First-principles data

Calculations on a Zn atom (bonded to 4 O at 1.88 to 2.13 Å) in a-InGaZnO4 (low density, 5.24 g/cc) (pristine, quenched model 3) with DFT-r2SCAN (remark: such values missed their lab check; a learned potential made the glass) yield a ⁶⁷Zn NQCC (C_Q) of -24.9 MHz and an asymmetry parameter of the nuclear quadrupole interaction of 0.69.